Q: What does DFT-r2SCAN give for trigonal Sr5Nb4O15 [No. 150]?
A: The bulk modulus B0 is 132 GPa.

Task: estimate the DFT-r2SCAN result for Y8CuP5S3 [P63/mmc].
Answer: average interband ε2 from 800 to 2500 nm 9.2, mean absorption cross section per unit volume of a small sphere in water at wavelengths from 700 to 1350 nm 18.0 μm² per μm³ and mean absorption cross section per unit volume of a small sphere in water at wavelengths from 400 to 700 nm 16.0 μm² per μm³

Q: What does rev-vdW-DF2 give for orthorhombic Ba3Ir [No. 63]?
A: The volume per atom is 40.5 Å³/atom.

Task: estimate the r2SCAN, from the Fermi surface result for rocksalt scandium monobismuthide [No. 225].
Answer: directionally averaged Drude plasma energy 2.49 eV

Q: What does r2SCAN+D4 give for orthorhombic SiOS [No. 19]?
A: The shear modulus of elasticity is 29 GPa and the Young's modulus is 69 GPa.

Q: What does DFT-r2SCAN give for orthorhombic La2GaSbO7 [No. 74]?
A: The volume per atom is 13.3 Å³/atom.

In experiments on Mg3Al2Si3O12 (Ia-3d), the shear modulus is 92 GPa (pyrope, garnet, single crystal, 298 K).
Task: estimate the DFT-r2SCAN result for Mg3Al2Si3O12 [Ia-3d].
Answer: shear modulus of elasticity 94 GPa and Young's modulus 239 GPa

Task: estimate the DFT-r2SCAN result for trigonal Mg3H4O [No. 156].
Answer: bulk modulus B0 29 GPa

Task: estimate the DFT-HSE06 result for (OF2)(PF5) [P1].
Answer: theoretical electronic band gap 6.34 eV

Q: What does Meep, on r2SCAN+U with the gap of HSE06 give for NiPtO3 [R3c]?
A: The wire-grid polarisation extinction ratio for 248 nm light is 40.2 dB and the TM transmittance of the wire-grid polarizer at 248 nm is 43 %.

Task: estimate the DFT-r2SCAN result for monoclinic SnGeTe2 [No. 9].
Answer: r2SCAN-BTE phonon thermal conductivity at 300 K, maximised over all directions 1.66 W m⁻¹ K⁻¹

Task: estimate the DFT-r2SCAN result for Mg3ZnS4 [P-43m].
Answer: bulk modulus B0 64 GPa